Compound & Symmetry & Case & Theory & Remark & Result \\
\hline
hydrogenated amorphous silicon carbon nitride (SiCN:H) with 21 at.% H (model composition Si$_{46}$N$_{32}$C$_{26}$H$_{28}$) & - & one NH3 molecule, one cell's permeation bottleneck, inside a 8 Si/3 C/5 N ring, center 1.33 Å from the nearest original glass atom position, tightest contact 1.70 Å from H to H & transition-state theory on r²SCAN+rVV10 & not checked against measurements; the glass is a bond-switching model; bonds of the glass change; may hold only below about 10^0 Pa; for the intact gas, which may also react with the glass; counted from a lower form of the glass; a lower path may be missing; uncertain by an order of magnitude or more; a real film may be far more permeable & log10 permeability coefficient (mol m⁻¹ s⁻¹ Pa⁻¹) for that cell at 25 °C, dilute gas -61.2 \\
MoOCl$_{3}$* → MoOCl$_{2}$* + Cl* on the Mo/N-terminated β-Mo$_{2}$N(001) surface & - & - & rev-vdW-DF2 & this method missed its lab check; it probably has a faster way to split & E$_{TS}$ − E$_{IS}$, with the adsorbed reactant as initial state 0.41 eV; saddle-point energy with respect to the gaseous reactant -5.27 eV \\
silicon adsorption system on fcc iridium (100) with one adsorbed atom per cell & - & in-plane cell area 118 Å² & LAK + Boltzmann transport & the same calculation in r2SCAN missed its lab check & diffuse scattering fraction 1 - p (0 for specular scattering) 0.411; resistivity increase due to surface scattering times film thickness, per surface, for thick films 3.09 μΩ cm nm; diffuse-scattering cross-section of a single defect 17.2 Å²; resistivity-thickness product increment from surface defects, per unit areal density (1 nm⁻²), referenced to the clean surface 1.29 μΩ cm nm \\
gaseous AlCl3(PMe3) & - & name: trichloro(trimethylphosphine)aluminium & PBE0-D3(BJ)//ωB97X-D3(BJ) & not checked against measurements; the ion is at best metastable; a dipole-bound anion wouldn't show in this basis & adiabatic electron affinity for forming the anion as weakly bound fragments 0.04 eV \\
5-layer stack of MoS2 in AbA CaC AbA BcB CaC stacking & - & stacking written from the bottom layer up, anion sites capitalized & rev-vdW-DF2 with spin-orbit coupling & not checked against measurements & average electrostatic potential at the atoms of layer 2 relative to those of layer 1 (layers numbered from the bottom) 70.0 mV; average electrostatic potential at the atoms of layer 3 relative to those of layer 2 (layers numbered from the bottom) -61.6 mV; average electrostatic potential at the atoms of layer 4 relative to those of layer 3 (layers numbered from the bottom) -63.1 mV; average electrostatic potential at the atoms of layer 5 relative to those of layer 4 (layers numbered from the bottom) -71.2 mV \\
the gas-phase dissociative ionization e⁻ + AlH2Cl → AlH2 + Cl⁺ + 2 e⁻ & - & - & CCSD(T)//ωB97X-D3(BJ) & not checked against measurements & thermochemical onset at 0 K 18.04 eV \\
β-Si3N4 & P63/m & Ge on Si's site next to a vacancy of Si, charge -1, spin 1/2, about C1 symmetry, nucleus: N with 2 Si at 1.69 Å, with the most spin & HSE06 hybrid DFT & - & local p-channel spin population (PAW-sphere projection) 0.509 electrons \\
a-Al$_{2}$O$_{3}$ (7.2 OH/nm²) & - & reaction O-[C3H9Si]* + MoCl5 → O-MoCl4* + [C3H9Si]Cl at a full inhibitor layer of (dimethylamino)trimethylsilane (bound by SiMe3(NMe2) + H* → SiC3H9* + C2H7N; 2.7 per nm²), 1.11 nm² slab cell, gas phase at 10 Pa & transition-state theory on rev-vdW-DF2//r²SCAN+rVV10 & not checked against measurements; one patch of a glass that a learned potential made; the slab has a lower form; with estimated vibrations & base-10 logarithm of the unimolecular rate constant from the adsorbed state in s⁻¹ at 400 °C 0.4 \\
S substituting for Ru at the metastable form of the coincidence interface of RuAl(110) with O-terminated α-quartz SiO2(0001) & - & substituting for Ru 2.6 Å from the interface plane, one solute atom per 1.26 nm², matched at 10:6 surface cells, rotated by 0°, SiO2 strained by 1.1% and -1% & r2SCAN meta-GGA & not checked against measurements; an idealized interface, with no sites tried inside the SiO2; the partner has distorted; the clean interface may be only metastable; a lower, rearranged form isn't counted; the host has moments that may be an artifact; the interface was relaxed in a higher electronic state & ΔE$_{seg}$ from a substitutional site in bulk RuAl (negative = attractive) -2.75 eV \\
freestanding (101)-oriented tetragonal HfO$_{2}$ (P42/nmc) thin film with a thickness of 8 cation layers & - & indices referred to a 3.6 × 3.6 × 5.2 Å cell, in-plane lattice parameters optimized, as-cut areas used, clean surfaces & LDA on r²SCAN+rVV10 geometries & not checked against measurements; the film left that phase as it relaxed, and what it became depends on the search & surface excess energy per unit area relative to the parent crystal, averaged over both sides 0.955 J/m²; ΔE$_{tot}$ w.r.t. the bulk P21/c phase 281.1 meV per cation; absolute value of the vacuum-level discontinuity across the film 0.00 eV \\
the gas-phase reaction Ge(triaz)2 → Ge(triaz) + triaz & - & triaz: 1,3-diisopropyltriazenido & a collision-limit estimate on r²SCAN-D4//PBE0-D3(BJ) & not checked against measurements & maximum possible log10 k∞ at 200 °C, k∞ in s⁻¹ -6.0; maximum possible log10 k∞ at 300 °C, k∞ in s⁻¹ -1.1; maximum possible log10 k∞ at 400 °C, k∞ in s⁻¹ 2.3 \\
Ta$_{3}$B$_{4}$ & Immm, #71 & r2SCAN-relaxed structure, a < b < c & LAK & - & specific Sharvin conductance, (001) plane 0.607 ×10¹⁵ S/m²; specific Sharvin conductance, (100) plane 0.794 ×10¹⁵ S/m²; specific Sharvin conductance, (010) plane 0.702 ×10¹⁵ S/m²; specific Sharvin conductance, (110) plane 0.715 ×10¹⁵ S/m²; specific Sharvin conductance, (101) plane 0.787 ×10¹⁵ S/m²; specific Sharvin conductance, (011) plane 0.698 ×10¹⁵ S/m² \\
amorphous SiO2 with 4.1 OH per nm² & - & reaction [C8H11O2Si]* + Ru(tmm)(CO)3 → [C8H11O2Si]Ru(tmm)(CO)2* + CO (Ru(tmm)(CO)3 = tricarbonyl(trimethylenemethane)ruthenium) at a full inhibitor layer of trimethoxy(phenyl)silane (bound by SiPh(OMe)3 + H* → SiC8H11O2* + CH4O; 2.1 per nm²), 1.45 nm² cell & HSE06-D3(BJ)//r²SCAN+rVV10 & not checked against measurements; one patch of a glass that a learned potential made; the slab has a lower form & adsorbed-product state energy with respect to the isolated reactants 0.95 eV; E(separated products) − E(separated reactants) 1.10 eV \\
one tungsten atom incorporated in gamma-phase TiAl at the aluminum lattice site 2.7 Å below the (110) surface terminated by aluminum & - & Miller indices in the 4-atom cell setting & RPBE on rescaled rev-vdW-DF2 geometries & the same calculation in rev-vdW-DF2 missed its lab check on pure metals & substitution energy E$_{sub}$ (W on the Al site, elemental solid reference states) 0.98 eV; seg. energy (ref. like site at depth 5.5 Å, negative favors this site) 0.08 eV \\
bare W(110) & - & reaction Hf(NMe2)4 → C8H23HfN4* + H* (by C-H scission; Hf(NMe2)4 = tetrakis(dimethylamido)hafnium) at a full inhibitor layer of (diethylamino)trimethylsilane (bound by SiMe3(NEt2) → SiC7H18N* + ½ H2; 2.0 per nm²), less one molecule per cell,, 1.48 nm² cell, gas at 10 Pa & transition-state theory on optB88-vdW//r²SCAN+rVV10 & not checked against measurements; an unconfirmed saddle; with estimated vibrations & Arrhenius activation energy for reaction from the adsorbed state (250 °C) 0.26 eV; base-10 logarithm of the unimolecular rate constant from the adsorbed state in s⁻¹ at 250 °C 10.6; decadic logarithm of the reverse reaction rate constant, k in s⁻¹, at 250 °C 3.5; log10 of the fraction of impinging molecules that react at 250 °C 0.0 \\
baddeleyite (zirconia) & - & substitutional sulfur on the oxygen site, O sublattice position coordinated by 3 Zr atoms, mean separation 2.09 Å, total spin magnetization 0 μB (charge state +2), 1 μB (charge state +1) & HISS + one-dimensional multiphonon theory with HSE06 coupling & it has rearranged away from the named sites; a lower electronic state was found; one charge is never the lowest (negative U); other routes probably dominate; such values missed their lab check badly, and real capture can be far faster & electron capture cross section by direct multiphonon emission at 300 K for the defect in charge state +2 5.3e-16 cm² \\
ordered Ga$_{0.125}$Al$_{0.875}$N & Cm, #8 & substitutional germanium on the aluminum site, at the 4b lattice site of an ordered alloy, with 4 nitrogen neighbours averaging 1.89 Å from the site, grown to favour this defect most, with germanium at a chemical potential of 0 eV and aluminum at -2.23 eV, taking the pure elements as zero & r²SCAN with HSE06 band edges & not checked against measurements & formation energy in the +1 charge state with the Fermi level at the valence band maximum -1.94 eV; formation energy in the -1 charge state with the Fermi level at the valence band maximum 7.51 eV; formation energy in the -2 charge state with the Fermi level at the valence band maximum 13.40 eV; defect formation energy with E$_{F}$ halfway between the VBM and CBM 0.67 eV \\
bare a-InGaZnO$_{4}$ & - & C atom (bonded to 3 H and N; C-N 1.48 Å) of intact adsorbed (3-dimethylaminopropyl)dimethylindium, coverage = 0.86/nm2 & HSE06 ΔSCF on r²SCAN+rVV10 geometries & its lab check passed, but had no case like this; one small patch, and a learned potential made the glass; partly dissociated, with a bond stretched by over 18%; at best metastable, as a reacted form is lower & C 1s XPS peak position on a binding-energy scale zeroed at the adsorbate-free surface's vacuum level and calibrated with one measured line 292.50 eV \\
F at a subsurface interstitial site of Al-terminated θ-CuAl$_{2}$(001) & - & F coverage 9.6 atoms/nm² (7 per cell), most weakly bound atom at its most stable site 2.15–5 Å below the surface, the rest staying adsorbed & r²SCAN+rVV10 on rescaled rev-vdW-DF2 geometries & the same calculation in rev-vdW-DF2 missed its lab check on pure metals; the layer reconstructs the surface, and other reconstructions may be lower & energy relative to the F adatom 1.43 eV \\
TiN(111)/o-Hf$_{0.5}$Zr$_{0.5}$O$_{2}$/TiN(111) heterostructure with extra O at an areal density of 5.6 nm⁻² & - & Ti atom (bonded to 3 N at 2.08 to 2.09 Å and 2 O at 2.17 to 2.29 Å; 3.5 Å from the defect's centre; in the electrode's outer plane that the polarization points towards) at F on O's site (2.0 Å into the orthorhombic Hf0.5Zr0.5O2 from the electrode's outer plane that the polarization points towards) in a stack & r2SCAN meta-GGA & one small model of the interface; the oxide has a head-to-head domain wall & ground-state Bader charge of Ti 1.33 e \\
an isolated pair of neutral H and Hg atoms & - & lowest electronic state found, head-on collision, by centre-of-mass energy & scalar-relativistic r²SCAN & not checked against measurements & minimum interatomic separation R$_{min}$ in a collision at 1000 eV 0.2278 Å; minimum interatomic separation R$_{min}$ in a collision at 3000 eV 0.1328 Å \\
Ta_4 on clean Ti-terminated TiN(111) & - & lowest-energy structure found, unreacted with the surface & DFT (PBEsol) & the same calculation in r2SCAN+rVV10 missed its lab check; includes a change of the slab's own moment; the slab's magnetism may be an artefact & energy gain per atom on clustering of isolated adatoms (positive if clustering is favorable) 1.20 eV; detachment energy of one atom to an isolated adatom 1.63 eV; per-atom energy with the bulk metal as zero 1.11 eV; cluster binding energy per atom with respect to atoms in vacuum (> 0 if bound) 7.83 eV; fragmentation energy into adsorbed clusters of 2 and 2 atoms 1.44 eV \\
amorphous In$_{2}$O$_{3}$ (a-In$_{2}$O$_{3}$) & - & In atom (neighbours O at 2.16, 2.16, 2.17 and 2.17 Å; nearest metal In at 3.14 Å; 1.96 Å from the defect) with the most spin in its sphere at an O vacancy (charge +1; the missing O was bonded to 3 In; nearest metals In at 2.0 Å, In at 2.1 Å, In at 2.5 Å, In at 3.4 Å and In at 3.7 Å) & r2SCAN meta-GGA & a learned potential made the glass; this form is never the stable one in HSE06 & s-orbital spin population in the atom's PAW sphere 0.064 electrons; l = 1 projected spin population in the atom's PAW augmentation sphere 0.061 electrons; local d spin magnetization in the PAW sphere 0.006 electrons \\
the reaction CH3CH* → CH3* + CH* on Ni/Si-terminated NiSi(010) (axes b < a < c) & - & - & r²SCAN+rVV10//rev-vdW-DF2 & the same calculation in rev-vdW-DF2 missed its lab check; the surface itself rearranges & E$_{TS}$ − E$_{IS}$, with the adsorbed reactant as initial state 1.74 eV \\